Computed values

At the r2SCAN, under hydrostatic pressure level, GdNiBC (P4/nmm) shows a hydrostatic bulk modulus of 162 GPa. According to r2SCAN+rVV10, Cs2MoO2F4 (#44) has a V/N of 20 Å³ per atom. According to HSEsol, Cs2PbF6 (#38) has a calculated min. direct gap of 4.36 eV, a density of 5.57 g/cm3 and a decomposition energy (negative if stable) of 97 meV per atom. According to r²SCAN, Y3MgH4 (#123) (remark: the magnetic order is undecided) has a net magnetic moment μ of 0.0 μ_B/atom. According to r²SCAN, NdCrOS (#129) (remark: 4f levels left out) has a calculated min. direct gap of 0.91 eV. At the r2SCANh level, LiNbO2 (P63/mmc) shows a ΔH_f of -2.6 eV per atom. According to r2SCAN+U, Pb2FeVO6 (#107) has a density of 7.78 g/cm3. At the PBE level, Rh2VSb (I4/mmm) shows a maximum local magnetic moment of 1.62 Bohr magnetons, a saturation magnetic polarisation J_s of 0.00 T, an absolute spin polarisation at the Fermi level of 0.0 % and a ferromagnetic stabilization energy relative to the lowest competing magnetic order of -42.4 meV per magnetic atom.